Relaxed structures from a DFT study of Mg substituting for Si at the coincidence interface of Si-terminated CoSi2(111) with Ta-terminated WC-type TaN(0001)

They can include metastable forms and reference structures, such as a clean host or a free molecule. Learned potentials proposed many of the starting structures, and made any amorphous part.

A periodic cell (Co35MgN36Si69Ta48), relaxed in r2SCAN with the first 45 atoms held:
189
Lattice="9.3964 3.255 0 -7.5171 6.51 0 -0.1639 0.9145 26.5371" pbc="T T T"
Si 1.687 0.742 0.128
Si -0.131 4.011 0.103
Si 3.576 4.045 0.129
Si 7.318 3.988 0.099
Si -3.946 4.058 0.101
Si -2.024 7.272 0.135
Si 1.707 7.274 0.096
N 1.868 2.199 21.622
N -0.972 2.737 21.575
N 6.531 3.838 21.599
N 3.727 4.382 21.619
N 0.939 4.903 21.608
N -1.88 5.462 21.583
N -4.708 6.033 21.604
N 5.61 6.568 21.572
N -2.832 8.194 21.626
N 2.803 7.103 21.67
N -0.011 7.632 21.677
N 1.852 9.805 21.669
Ta 0.573 3.221 23.025
Ta 5.259 4.99 23.018
Ta -3.072 6.56 23.031
Ta -2.212 3.837 23.082
Ta 8.086 4.396 23.073
Ta 2.438 5.461 23.113
Ta -0.325 5.97 23.085
Ta -5.94 7.055 23.11
Ta 4.397 7.661 23.074
Ta -1.253 8.77 23.114
Ta 3.425 2.756 23.169
Ta 1.547 8.18 23.328
Si 5.187 3.729 25.204
Si 1.699 3.808 25.207
Si 3.328 7.011 25.234
Si -0.369 7.232 25.238
Si -4.138 7.261 25.209
Si 1.672 10.322 25.232
Si -2.219 3.852 25.54
Co -0.35 2.758 25.626
Co -2.204 6.015 25.647
Co 5.301 6.028 25.629
Co -5.937 5.936 25.697
Co 1.456 6.027 25.702
Co -0.284 9.345 25.703
Co 3.421 2.764 26.134
Si -0.175 1.854 1.571
Si -5.805 5.112 1.58
Si -2.035 5.122 1.576
Si 1.702 5.122 1.586
Si 5.463 5.13 1.572
Si -0.16 8.382 1.585
Si 3.595 1.868 1.79
Co -3.917 4.041 2.34
Co -0.171 4.027 2.345
Co 7.342 4.046 2.342
Co 1.714 7.293 2.345
Co 1.678 0.761 2.372
Co 3.59 4.074 2.379
Co -2.008 7.276 2.383
Si -3.921 6.203 3.147
Si 3.598 6.236 3.14
Si -2.048 2.957 3.15
Si 1.703 2.955 3.151
Si 5.479 2.965 3.158
Si -0.141 6.19 3.153
Si 1.684 9.456 3.153
Si 1.706 0.798 4.672
Si 3.598 4.05 4.682
Si -3.916 4.057 4.654
Si -0.166 4.057 4.663
Si 7.349 4.066 4.659
Si -2.037 7.316 4.685
Si 1.712 7.314 4.659
Co 1.712 2.962 5.436
Co -3.917 6.237 5.431
Co -0.161 6.232 5.446
Co 3.598 6.225 5.419
Co 1.699 9.49 5.44
Co -2.044 2.979 5.451
Co 5.487 2.977 5.451
Si 3.595 8.401 6.139
Si -0.171 1.896 6.215
Si 3.601 1.899 6.208
Si -2.04 5.149 6.205
Si 1.721 5.138 6.182
Si 5.48 5.149 6.22
Si -0.162 8.403 6.232
Si -2.064 3.002 7.745
Si 1.711 2.981 7.723
Si 5.501 3.013 7.734
Si -0.17 6.239 7.73
Si 3.618 6.206 7.697
Si -3.874 6.28 7.709
Si 1.71 9.526 7.718
Co 3.653 8.398 8.414
Co 3.638 1.958 8.528
Co 1.726 5.122 8.482
Co -2.036 5.175 8.505
Co -0.193 1.932 8.554
Co 5.457 5.158 8.555
Co -0.151 8.43 8.577
Si 1.769 7.29 9.019
Si -5.774 7.327 9.079
Si -3.879 4.074 9.307
Si -0.165 4.121 9.325
Si 7.333 4.106 9.317
Si -2.058 7.338 9.297
Si 3.571 4.105 9.363
Si 1.666 5.278 10.736
Si 3.73 8.392 10.67
Si 3.561 1.932 10.788
Si -0.206 2.02 10.802
Si 5.393 5.231 10.819
Si -0.415 8.518 10.816
Mg -2.051 5.245 11.025
Co 1.67 7.621 11.174
Co -5.886 7.322 11.279
Co 7.219 4.081 11.709
Co 3.45 4.267 11.841
Co -3.975 3.943 11.974
Co 0.032 4.242 12.008
Co -2.224 7.489 12.073
Si 5.271 3.138 12.202
Si 3.334 6.516 12.218
Si 0.034 6.628 12.178
Si 1.727 9.64 12.241
Si 1.74 2.811 12.251
Si -1.922 2.895 12.251
Si -4.267 6.249 12.296
Ta 5.318 4.946 14.191
Ta 3.457 2.754 14.296
Ta 8.107 4.364 14.336
Ta 2.449 5.396 14.348
Ta -5.971 7.109 14.274
Ta 1.562 8.086 14.303
Ta 0.543 3.274 14.439
Ta -2.229 3.897 14.438
Ta 4.378 7.656 14.379
Ta -1.201 8.687 14.353
Ta -0.387 5.95 14.45
Ta -3.103 6.555 14.453
N 1.872 2.203 15.805
N 6.551 3.837 15.784
N 3.744 4.369 15.763
N -4.723 6.015 15.829
N 5.595 6.549 15.817
N 2.797 7.059 15.811
N -0.004 7.617 15.847
N -2.809 8.186 15.835
N 1.861 9.781 15.778
N -0.989 2.737 15.859
N 0.911 4.893 15.879
N -1.912 5.468 15.927
Ta 5.3 4.916 17.231
Ta 3.431 2.748 17.252
Ta 0.608 3.278 17.288
Ta -2.223 3.826 17.295
Ta 8.121 4.367 17.259
Ta 2.487 5.455 17.268
Ta -0.327 6.003 17.309
Ta -3.159 6.555 17.3
Ta -5.975 7.085 17.254
Ta 4.354 7.629 17.269
Ta 1.55 8.169 17.269
Ta -1.267 8.721 17.269
N 1.867 2.199 18.719
N -0.965 2.737 18.724
N 6.554 3.834 18.708
N 3.738 4.374 18.71
N 0.928 4.917 18.732
N -1.896 5.463 18.738
N -4.727 6.007 18.722
N 5.607 6.544 18.712
N 2.793 7.091 18.733
N -0.011 7.638 18.741
N -2.837 8.187 18.727
N 1.858 9.794 18.725
Ta 3.426 2.753 20.184
Ta 0.611 3.288 20.166
Ta -2.214 3.835 20.165
Ta 8.118 4.368 20.172
Ta 5.299 4.92 20.151
Ta 2.489 5.466 20.187
Ta -0.321 6.008 20.191
Ta -3.151 6.556 20.172
Ta -5.975 7.091 20.184
Ta 4.358 7.642 20.176
Ta 1.547 8.177 20.229
Ta -1.27 8.718 20.188

A periodic cell (Co35MgN36Si69Ta48), relaxed in r2SCAN with the first 45 atoms held:
189
Lattice="9.3964 3.255 0 -7.5171 6.51 0 -0.1639 0.9145 26.5371" pbc="T T T"
Si 1.687 0.742 0.128
Si -0.131 4.011 0.103
Si 3.576 4.045 0.129
Si 7.318 3.988 0.099
Si -3.946 4.058 0.101
Si -2.024 7.272 0.135
Si 1.707 7.274 0.096
N 1.868 2.199 21.622
N -0.972 2.737 21.575
N 6.531 3.838 21.599
N 3.727 4.382 21.619
N 0.939 4.903 21.608
N -1.88 5.462 21.583
N -4.708 6.033 21.604
N 5.61 6.568 21.572
N -2.832 8.194 21.626
N 2.803 7.103 21.67
N -0.011 7.632 21.677
N 1.852 9.805 21.669
Ta 0.573 3.221 23.025
Ta 5.259 4.99 23.018
Ta -3.072 6.56 23.031
Ta -2.212 3.837 23.082
Ta 8.086 4.396 23.073
Ta 2.438 5.461 23.113
Ta -0.325 5.97 23.085
Ta -5.94 7.055 23.11
Ta 4.397 7.661 23.074
Ta -1.253 8.77 23.114
Ta 3.425 2.756 23.169
Ta 1.547 8.18 23.328
Si 5.187 3.729 25.204
Si 1.699 3.808 25.207
Si 3.328 7.011 25.234
Si -0.369 7.232 25.238
Si -4.138 7.261 25.209
Si 1.672 10.322 25.232
Si -2.219 3.852 25.54
Co -0.35 2.758 25.626
Co -2.204 6.015 25.647
Co 5.301 6.028 25.629
Co -5.937 5.936 25.697
Co 1.456 6.027 25.702
Co -0.284 9.345 25.703
Co 3.421 2.764 26.134
Si -0.168 1.845 1.571
Si -5.803 5.104 1.582
Si -2.031 5.111 1.576
Si 1.708 5.113 1.583
Si 5.467 5.12 1.569
Si -0.157 8.372 1.583
Si 3.597 1.855 1.789
Co -3.914 4.028 2.337
Co -0.161 4.017 2.343
Co 7.349 4.035 2.338
Co 1.715 7.283 2.344
Co 1.682 0.75 2.376
Co 3.596 4.063 2.376
Co -2.005 7.261 2.382
Si -2.04 2.945 3.135
Si 5.487 2.949 3.143
Si -3.917 6.188 3.148
Si 3.6 6.225 3.134
Si 1.711 2.942 3.154
Si -0.136 6.177 3.151
Si 1.691 9.443 3.153
Si 1.721 0.772 4.68
Si -3.91 4.037 4.651
Si -0.144 4.034 4.66
Si 3.605 4.029 4.676
Si 7.363 4.041 4.655
Si -2.025 7.282 4.683
Si 1.718 7.29 4.661
Co 1.731 2.942 5.443
Co 5.495 2.944 5.424
Co -2.025 2.965 5.423
Co -3.906 6.204 5.432
Co -0.147 6.199 5.442
Co 3.6 6.204 5.41
Co 1.713 9.46 5.441
Si -0.156 1.869 6.196
Si 3.618 1.865 6.204
Si -2.022 5.124 6.221
Si 1.731 5.117 6.2
Si 5.491 5.124 6.155
Si -0.153 8.368 6.219
Si 3.604 8.371 6.163
Si -2.029 2.984 7.713
Si 1.74 2.951 7.732
Si 5.514 2.966 7.712
Si -3.868 6.23 7.711
Si -0.139 6.197 7.74
Si 3.609 6.187 7.699
Si 1.72 9.459 7.728
Co 5.501 5.134 8.418
Co 3.651 8.363 8.446
Co -0.18 1.896 8.513
Co 3.662 1.89 8.523
Co 1.737 5.106 8.51
Co -0.156 8.36 8.537
Co -2.014 5.147 8.555
Si -5.779 7.293 9.082
Si -3.875 4.047 9.233
Si 1.767 7.295 9.21
Si 7.362 4.017 9.273
Si -0.143 4.058 9.335
Si 3.62 4.06 9.302
Si -2.021 7.295 9.36
Si 3.721 8.35 10.703
Si -0.209 1.869 10.76
Si 3.606 1.902 10.773
Si -2.022 5.124 10.813
Si 1.767 5.118 10.769
Mg 5.542 5.169 10.82
Si -0.151 8.38 10.783
Co -5.826 7.314 11.277
Co 1.856 7.343 11.48
Co -0.144 4.124 11.75
Co 7.342 3.846 11.899
Co 3.509 4.096 11.871
Co -2.083 7.211 11.91
Co -3.691 4.108 12.088
Si 0.037 6.374 12.092
Si 1.712 2.812 12.224
Si 5.327 2.932 12.197
Si 3.702 6.322 12.205
Si 1.891 9.53 12.237
Si -1.834 2.741 12.315
Si -4.209 6.301 12.256
Ta 5.316 4.93 14.139
Ta 3.435 2.775 14.307
Ta 2.442 5.458 14.307
Ta -5.954 7.129 14.284
Ta 1.538 8.121 14.345
Ta 0.532 3.305 14.408
Ta 8.13 4.345 14.366
Ta -0.386 5.976 14.449
Ta -3.105 6.551 14.443
Ta 4.372 7.678 14.376
Ta -1.213 8.666 14.382
Ta -2.23 3.893 14.461
N 3.737 4.383 15.739
N 1.861 2.222 15.801
N 6.551 3.84 15.78
N -4.723 6.025 15.834
N 5.592 6.557 15.806
N 2.791 7.073 15.819
N -2.822 8.19 15.845
N 1.868 9.786 15.806
N -0.985 2.741 15.857
N 0.913 4.907 15.869
N -1.916 5.467 15.927
N -0.009 7.618 15.875
Ta 5.296 4.921 17.221
Ta 3.427 2.756 17.251
Ta 0.606 3.287 17.282
Ta -2.224 3.828 17.297
Ta 8.12 4.373 17.267
Ta 2.486 5.461 17.259
Ta -0.33 6.005 17.313
Ta -3.162 6.56 17.3
Ta -5.975 7.094 17.26
Ta 4.351 7.633 17.268
Ta 1.548 8.175 17.284
Ta -1.273 8.726 17.278
N 1.865 2.206 18.719
N -0.964 2.742 18.726
N 6.55 3.839 18.709
N 3.736 4.38 18.706
N 0.928 4.921 18.729
N -1.899 5.466 18.739
N -4.728 6.011 18.723
N 5.604 6.546 18.711
N 2.793 7.093 18.735
N -0.013 7.64 18.747
N -2.841 8.19 18.729
N 1.858 9.799 18.732
Ta 5.297 4.922 20.149
Ta 3.425 2.755 20.183
Ta 0.611 3.29 20.166
Ta -2.215 3.836 20.165
Ta 8.117 4.371 20.174
Ta 2.489 5.468 20.185
Ta -0.322 6.009 20.192
Ta -3.152 6.558 20.172
Ta -5.975 7.093 20.186
Ta 4.358 7.644 20.176
Ta 1.547 8.179 20.233
Ta -1.272 8.72 20.19

A periodic cell (Co35MgN36Si69Ta48), relaxed in r2SCAN with the first 45 atoms held:
189
Lattice="9.3964 3.255 0 -7.5171 6.51 0 -0.1639 0.9145 26.5371" pbc="T T T"
Si 1.687 0.742 0.128
Si -0.131 4.011 0.103
Si 3.576 4.045 0.129
Si 7.318 3.988 0.099
Si -3.946 4.058 0.101
Si -2.024 7.272 0.135
Si 1.707 7.274 0.096
N 1.868 2.199 21.622
N -0.972 2.737 21.575
N 6.531 3.838 21.599
N 3.727 4.382 21.619
N 0.939 4.903 21.608
N -1.88 5.462 21.583
N -4.708 6.033 21.604
N 5.61 6.568 21.572
N -2.832 8.194 21.626
N 2.803 7.103 21.67
N -0.011 7.632 21.677
N 1.852 9.805 21.669
Ta 0.573 3.221 23.025
Ta 5.259 4.99 23.018
Ta -3.072 6.56 23.031
Ta -2.212 3.837 23.082
Ta 8.086 4.396 23.073
Ta 2.438 5.461 23.113
Ta -0.325 5.97 23.085
Ta -5.94 7.055 23.11
Ta 4.397 7.661 23.074
Ta -1.253 8.77 23.114
Ta 3.425 2.756 23.169
Ta 1.547 8.18 23.328
Si 5.187 3.729 25.204
Si 1.699 3.808 25.207
Si 3.328 7.011 25.234
Si -0.369 7.232 25.238
Si -4.138 7.261 25.209
Si 1.672 10.322 25.232
Si -2.219 3.852 25.54
Co -0.35 2.758 25.626
Co -2.204 6.015 25.647
Co 5.301 6.028 25.629
Co -5.937 5.936 25.697
Co 1.456 6.027 25.702
Co -0.284 9.345 25.703
Co 3.421 2.764 26.134
Si -0.171 1.839 1.572
Si -5.806 5.096 1.584
Si -2.035 5.105 1.581
Si 1.704 5.105 1.587
Si 5.465 5.114 1.574
Si -0.159 8.365 1.588
Si 3.596 1.847 1.791
Co -3.919 4.021 2.345
Co -0.168 4.007 2.348
Co 7.346 4.029 2.343
Co 1.68 0.742 2.376
Co 3.594 4.056 2.38
Co -2.006 7.255 2.389
Co 1.713 7.269 2.351
Si -2.047 2.936 3.151
Si 1.708 2.933 3.154
Si 5.483 2.941 3.156
Si -3.919 6.18 3.157
Si -0.141 6.166 3.166
Si 3.598 6.213 3.153
Si 1.688 9.43 3.151
Si -3.921 4.021 4.665
Si -0.16 4.015 4.669
Si 3.606 4.018 4.685
Si 7.355 4.025 4.663
Si -5.799 7.265 4.679
Si -2.028 7.271 4.696
Si 1.713 7.26 4.672
Co -2.047 2.944 5.45
Co 1.729 2.929 5.437
Co 5.489 2.938 5.444
Co -3.908 6.191 5.445
Co 3.599 6.184 5.441
Co 1.71 9.432 5.433
Co -0.159 6.174 5.465
Si -0.161 1.847 6.157
Si 3.611 1.851 6.215
Si -2.039 5.103 6.249
Si 1.725 5.094 6.221
Si 5.48 5.105 6.231
Si -0.156 8.35 6.223
Si 3.602 8.356 6.177
Si -2.064 2.95 7.75
Si 1.741 2.923 7.732
Si 5.513 2.942 7.729
Si -3.881 6.213 7.734
Si 3.603 6.151 7.736
Si 1.731 9.422 7.729
Si -0.162 6.168 7.761
Co -0.179 1.856 8.41
Co 3.661 1.882 8.53
Co 1.724 5.081 8.535
Co -0.161 8.336 8.539
Co 3.659 8.323 8.459
Co -2.05 5.114 8.592
Co 5.468 5.087 8.562
Si -5.783 7.264 9.144
Si 1.762 7.272 9.219
Si -3.883 3.986 9.347
Si -0.167 4.043 9.31
Si 7.344 3.996 9.282
Si 3.588 4.025 9.35
Si -2.023 7.265 9.368
Si 3.701 8.332 10.71
Si 3.616 1.837 10.774
Mg -0.171 1.868 10.79
Si 1.702 5.087 10.798
Si 5.492 5.051 10.829
Si -0.152 8.377 10.778
Si -2.01 5.092 10.869
Co -5.696 7.219 11.378
Co 1.839 7.324 11.483
Co -3.794 3.9 11.835
Co 3.539 4.08 11.801
Co 7.216 3.85 11.863
Co -2.07 7.195 11.905
Co -0.157 4.203 11.967
Si 3.653 6.255 12.146
Si 0.021 6.428 12.13
Si 5.293 2.894 12.199
Si 1.857 9.499 12.245
Si -1.967 2.74 12.268
Si 1.75 2.79 12.258
Si -4.083 6.092 12.263
Ta 5.322 4.946 14.129
Ta 3.436 2.794 14.312
Ta 8.135 4.352 14.319
Ta 2.439 5.447 14.285
Ta -5.943 7.112 14.27
Ta 4.389 7.663 14.328
Ta 0.536 3.301 14.415
Ta -2.222 3.912 14.422
Ta 1.545 8.108 14.356
Ta -1.212 8.679 14.377
Ta -0.404 5.979 14.466
Ta -3.104 6.594 14.475
N 3.738 4.391 15.742
N 1.868 2.221 15.799
N -0.99 2.748 15.848
N 6.562 3.851 15.763
N -4.721 6.02 15.822
N 5.595 6.561 15.787
N 2.803 7.072 15.805
N 1.869 9.789 15.788
N 0.911 4.91 15.865
N -1.919 5.479 15.925
N -0.008 7.628 15.875
N -2.82 8.21 15.858
Ta 5.3 4.927 17.213
Ta 3.428 2.762 17.254
Ta 0.606 3.29 17.278
Ta -2.223 3.833 17.285
Ta 8.122 4.379 17.253
Ta 2.488 5.465 17.252
Ta -0.328 6.01 17.314
Ta -3.161 6.564 17.304
Ta -5.974 7.095 17.252
Ta 4.354 7.636 17.255
Ta 1.552 8.178 17.279
Ta -1.269 8.733 17.277
N 1.865 2.207 18.717
N -0.965 2.744 18.719
N 6.553 3.844 18.704
N 3.738 4.385 18.703
N 0.93 4.923 18.727
N -1.898 5.466 18.737
N -4.729 6.011 18.719
N 5.606 6.549 18.703
N 2.797 7.095 18.73
N -0.011 7.644 18.746
N -2.838 8.195 18.73
N 1.859 9.802 18.726
Ta 5.298 4.924 20.146
Ta 3.425 2.757 20.183
Ta 0.611 3.291 20.163
Ta -2.215 3.837 20.162
Ta 8.118 4.372 20.17
Ta 2.49 5.47 20.183
Ta -0.321 6.01 20.191
Ta -3.151 6.559 20.172
Ta -5.975 7.094 20.183
Ta 4.359 7.645 20.172
Ta 1.548 8.18 20.23
Ta -1.271 8.723 20.189

A periodic cell (Co35MgN36Si69Ta48), relaxed in r2SCAN with the first 45 atoms held:
189
Lattice="9.3964 3.255 0 -7.5171 6.51 0 -0.1639 0.9145 26.5371" pbc="T T T"
Si 1.687 0.742 0.128
Si -0.131 4.011 0.103
Si 3.576 4.045 0.129
Si 7.318 3.988 0.099
Si -3.946 4.058 0.101
Si -2.024 7.272 0.135
Si 1.707 7.274 0.096
N 1.868 2.199 21.622
N -0.972 2.737 21.575
N 6.531 3.838 21.599
N 3.727 4.382 21.619
N 0.939 4.903 21.608
N -1.88 5.462 21.583
N -4.708 6.033 21.604
N 5.61 6.568 21.572
N -2.832 8.194 21.626
N 2.803 7.103 21.67
N -0.011 7.632 21.677
N 1.852 9.805 21.669
Ta 0.573 3.221 23.025
Ta 5.259 4.99 23.018
Ta -3.072 6.56 23.031
Ta -2.212 3.837 23.082
Ta 8.086 4.396 23.073
Ta 2.438 5.461 23.113
Ta -0.325 5.97 23.085
Ta -5.94 7.055 23.11
Ta 4.397 7.661 23.074
Ta -1.253 8.77 23.114
Ta 3.425 2.756 23.169
Ta 1.547 8.18 23.328
Si 5.187 3.729 25.204
Si 1.699 3.808 25.207
Si 3.328 7.011 25.234
Si -0.369 7.232 25.238
Si -4.138 7.261 25.209
Si 1.672 10.322 25.232
Si -2.219 3.852 25.54
Co -0.35 2.758 25.626
Co -2.204 6.015 25.647
Co 5.301 6.028 25.629
Co -5.937 5.936 25.697
Co 1.456 6.027 25.702
Co -0.284 9.345 25.703
Co 3.421 2.764 26.134
Si -0.177 1.843 1.571
Si -5.812 5.098 1.582
Si -2.042 5.109 1.578
Si 1.698 5.109 1.586
Si 5.458 5.116 1.572
Si -0.163 8.369 1.586
Si 3.587 1.851 1.788
Co -3.926 4.022 2.341
Co -0.177 4.013 2.346
Co 7.34 4.032 2.342
Co 1.672 0.745 2.374
Co 3.584 4.059 2.378
Co -2.014 7.261 2.383
Co 1.707 7.276 2.35
Si 1.694 2.937 3.149
Si 5.474 2.948 3.147
Si -3.927 6.182 3.143
Si -2.055 2.94 3.151
Si -0.149 6.173 3.159
Si 3.589 6.218 3.15
Si 1.679 9.437 3.155
Si 1.7 0.763 4.673
Si -3.932 4.016 4.657
Si -0.182 4.027 4.666
Si 3.579 4.025 4.679
Si 7.345 4.037 4.662
Si -2.042 7.282 4.684
Si 1.699 7.277 4.671
Co 1.693 2.936 5.431
Co 5.473 2.953 5.431
Co -3.92 6.187 5.419
Co 3.582 6.188 5.437
Co 1.696 9.452 5.442
Co -2.056 2.949 5.451
Co -0.175 6.193 5.457
Si 3.587 1.855 6.147
Si -0.184 1.857 6.212
Si -2.051 5.11 6.237
Si 1.702 5.102 6.207
Si 5.466 5.117 6.224
Si -0.175 8.37 6.216
Si 3.589 8.364 6.158
Si 1.68 2.933 7.729
Si -2.08 2.963 7.746
Si 5.48 2.972 7.72
Si -3.9 6.202 7.706
Si -0.182 6.194 7.749
Si 3.574 6.152 7.726
Si 1.708 9.451 7.73
Co 3.611 1.878 8.394
Co 3.647 8.323 8.434
Co -0.231 1.876 8.537
Co 1.684 5.086 8.518
Co -0.18 8.378 8.53
Co -2.05 5.117 8.583
Co 5.454 5.125 8.557
Si -5.806 7.27 9.109
Si 1.73 7.281 9.163
Si -3.891 4.016 9.346
Si 3.571 4.038 9.309
Si 7.308 4.023 9.317
Si -2.048 7.29 9.274
Si -0.184 4.045 9.361
Si 3.682 8.33 10.676
Mg 3.56 1.813 10.784
Si -0.246 1.895 10.782
Si 1.705 5.12 10.779
Si 5.407 5.115 10.829
Si -0.263 8.384 10.788
Si -2.061 5.163 10.859
Co -5.988 7.204 11.339
Co 1.771 7.396 11.393
Co 7.205 3.945 11.758
Co -0.195 4.142 11.821
Co -3.831 3.958 11.869
Co 3.506 4.171 11.86
Co -2.072 7.178 12.043
Si 0.019 6.406 12.112
Si -1.972 2.784 12.234
Si 1.665 2.79 12.242
Si 5.294 2.949 12.204
Si 3.569 6.349 12.189
Si -4.25 6.163 12.291
Si 1.685 9.515 12.27
Ta 5.329 4.944 14.146
Ta 3.435 2.781 14.276
Ta 8.119 4.361 14.34
Ta 2.461 5.444 14.335
Ta -5.972 7.117 14.263
Ta 0.541 3.31 14.426
Ta -2.212 3.904 14.419
Ta 4.396 7.667 14.357
Ta 1.561 8.097 14.369
Ta -1.199 8.682 14.372
Ta -0.375 5.974 14.46
Ta -3.099 6.582 14.454
N 3.747 4.38 15.745
N 1.867 2.218 15.792
N 6.558 3.846 15.777
N -4.72 6.023 15.823
N 5.605 6.559 15.797
N 2.813 7.069 15.826
N -2.814 8.201 15.841
N 1.866 9.791 15.795
N -0.986 2.745 15.853
N 0.922 4.908 15.881
N -1.912 5.479 15.921
N -0.002 7.625 15.873
Ta 3.432 2.757 17.246
Ta 5.303 4.924 17.22
Ta 0.609 3.288 17.283
Ta -2.219 3.833 17.287
Ta 8.124 4.377 17.26
Ta 2.493 5.462 17.266
Ta -0.325 6.008 17.315
Ta -3.158 6.563 17.298
Ta -5.972 7.095 17.252
Ta 4.36 7.636 17.264
Ta 1.555 8.177 17.285
Ta -1.268 8.729 17.275
N 1.868 2.206 18.716
N -0.963 2.743 18.722
N 6.554 3.841 18.707
N 3.741 4.38 18.706
N 0.931 4.922 18.732
N -1.896 5.467 18.737
N -4.725 6.012 18.721
N 5.61 6.549 18.707
N 2.799 7.095 18.736
N -0.01 7.642 18.747
N -2.837 8.193 18.727
N 1.861 9.802 18.729
Ta 5.3 4.923 20.148
Ta 3.427 2.756 20.182
Ta 0.612 3.29 20.165
Ta -2.213 3.837 20.163
Ta 8.119 4.372 20.172
Ta 2.491 5.469 20.186
Ta -0.321 6.01 20.192
Ta -3.15 6.558 20.171
Ta -5.973 7.094 20.183
Ta 4.36 7.645 20.174
Ta 1.549 8.18 20.233
Ta -1.27 8.722 20.189

A periodic cell (Co35MgN36Si69Ta48), relaxed in r2SCAN with the first 45 atoms held:
189
Lattice="9.3964 3.255 0 -7.5171 6.51 0 -0.1639 0.9145 26.5371" pbc="T T T"
Si 1.687 0.742 0.128
Si -0.131 4.011 0.103
Si 3.576 4.045 0.129
Si 7.318 3.988 0.099
Si -3.946 4.058 0.101
Si -2.024 7.272 0.135
Si 1.707 7.274 0.096
N 1.868 2.199 21.622
N -0.972 2.737 21.575
N 6.531 3.838 21.599
N 3.727 4.382 21.619
N 0.939 4.903 21.608
N -1.88 5.462 21.583
N -4.708 6.033 21.604
N 5.61 6.568 21.572
N -2.832 8.194 21.626
N 2.803 7.103 21.67
N -0.011 7.632 21.677
N 1.852 9.805 21.669
Ta 0.573 3.221 23.025
Ta 5.259 4.99 23.018
Ta -3.072 6.56 23.031
Ta -2.212 3.837 23.082
Ta 8.086 4.396 23.073
Ta 2.438 5.461 23.113
Ta -0.325 5.97 23.085
Ta -5.94 7.055 23.11
Ta 4.397 7.661 23.074
Ta -1.253 8.77 23.114
Ta 3.425 2.756 23.169
Ta 1.547 8.18 23.328
Si 5.187 3.729 25.204
Si 1.699 3.808 25.207
Si 3.328 7.011 25.234
Si -0.369 7.232 25.238
Si -4.138 7.261 25.209
Si 1.672 10.322 25.232
Si -2.219 3.852 25.54
Co -0.35 2.758 25.626
Co -2.204 6.015 25.647
Co 5.301 6.028 25.629
Co -5.937 5.936 25.697
Co 1.456 6.027 25.702
Co -0.284 9.345 25.703
Co 3.421 2.764 26.134
Si -0.175 1.788 1.571
Si -2.036 5.056 1.578
Si 1.703 5.053 1.586
Si 5.466 5.063 1.575
Si -0.16 8.313 1.586
Si 3.589 8.303 1.583
Si 3.591 1.776 1.791
Co -0.169 3.948 2.342
Co -3.921 3.965 2.341
Co 7.345 3.964 2.341
Co 1.713 7.209 2.349
Co 1.673 0.682 2.379
Co 3.594 3.991 2.376
Co -2.009 7.195 2.388
Si -2.05 2.867 3.137
Si 3.599 6.145 3.146
Si 1.706 2.865 3.153
Si 5.481 2.87 3.158
Si -3.925 6.11 3.158
Si -0.143 6.097 3.154
Si 1.685 9.36 3.153
Si -3.922 3.896 4.658
Si -0.165 3.881 4.658
Si 3.603 3.888 4.686
Si 7.351 3.888 4.658
Si -5.806 7.136 4.68
Si -2.035 7.133 4.692
Si 1.719 7.137 4.669
Co -2.054 2.799 5.426
Co 1.723 2.793 5.439
Co 5.484 2.792 5.448
Co -0.152 6.035 5.443
Co -3.926 6.055 5.448
Co 3.607 6.053 5.436
Co 1.71 9.297 5.439
Si -0.168 1.707 6.157
Si 3.604 1.707 6.213
Si -2.042 4.956 6.2
Si 1.729 4.955 6.205
Si 5.478 4.951 6.223
Si -0.161 8.2 6.207
Si 3.598 8.208 6.215
Si -2.071 2.732 7.72
Si 1.732 2.726 7.724
Si 5.504 2.737 7.74
Si -3.917 5.985 7.738
Si -0.162 5.973 7.735
Si 3.619 5.969 7.725
Si 1.722 9.187 7.724
Co -0.208 1.602 8.44
Co 3.64 1.646 8.531
Co -2.064 4.887 8.511
Co 1.751 4.899 8.513
Co -0.154 8.122 8.492
Co 3.62 8.097 8.546
Co 5.475 4.898 8.556
Si -0.161 3.782 9.129
Si -5.807 7.066 9.099
Si 3.612 3.789 9.312
Si 7.327 3.752 9.315
Si -2.018 7.028 9.327
Si 1.727 7.041 9.297
Si -3.895 3.788 9.365
Si -0.245 1.493 10.698
Si -2.005 4.83 10.773
Si 5.516 4.834 10.821
Si 1.808 4.883 10.764
Si -3.883 8.058 10.787
Si 3.592 8.059 10.809
Mg -0.124 8.055 10.979
Co -0.071 3.648 11.333
Co -5.812 7.013 11.299
Co 3.577 3.806 11.724
Co -3.79 3.726 11.828
Co 7.216 3.782 11.953
Co -2.048 6.784 12
Si 0.017 5.638 12.127
Co 1.874 7.029 12.057
Si 1.735 2.534 12.217
Si -1.847 2.642 12.199
Si 5.287 2.604 12.23
Si 3.736 5.952 12.19
Si -4.123 5.94 12.255
Si 1.827 9.409 12.3
Ta 5.322 4.944 14.163
Ta 3.423 2.814 14.322
Ta 0.53 3.376 14.325
Ta -2.233 3.94 14.347
Ta 2.426 5.466 14.348
Ta -5.951 7.135 14.272
Ta 4.363 7.66 14.29
Ta 8.138 4.404 14.365
Ta -3.125 6.647 14.449
Ta 1.539 8.179 14.449
Ta -1.21 8.739 14.424
Ta -0.348 6.125 14.458
N 1.847 2.255 15.778
N -0.984 2.801 15.813
N 6.57 3.891 15.803
N 3.745 4.417 15.77
N -4.725 6.036 15.805
N 5.61 6.587 15.754
N 2.797 7.102 15.834
N 1.871 9.84 15.826
N 0.907 4.956 15.85
N -1.911 5.521 15.887
N -0.004 7.683 15.927
N -2.829 8.246 15.857
Ta 5.304 4.956 17.222
Ta 4.361 7.661 17.248
Ta 3.423 2.787 17.256
Ta 0.603 3.322 17.256
Ta -2.219 3.868 17.259
Ta 8.125 4.416 17.265
Ta 2.491 5.49 17.267
Ta -0.333 6.036 17.312
Ta -3.16 6.586 17.29
Ta -5.972 7.124 17.252
Ta 1.557 8.209 17.313
Ta -1.273 8.761 17.299
N 1.862 2.228 18.712
N -0.963 2.771 18.711
N 6.554 3.867 18.712
N 3.738 4.402 18.709
N 0.926 4.939 18.725
N -1.899 5.483 18.729
N -4.725 6.029 18.715
N 5.611 6.572 18.699
N 2.802 7.113 18.738
N -2.841 8.21 18.733
N 1.862 9.827 18.736
N -0.013 7.66 18.758
Ta 5.299 4.936 20.148
Ta 3.424 2.766 20.184
Ta 0.61 3.302 20.159
Ta -2.214 3.848 20.155
Ta 8.118 4.385 20.173
Ta 2.489 5.479 20.186
Ta -0.322 6.019 20.192
Ta -3.151 6.568 20.169
Ta -5.973 7.105 20.183
Ta 4.362 7.655 20.171
Ta 1.549 8.19 20.239
Ta -1.272 8.732 20.195
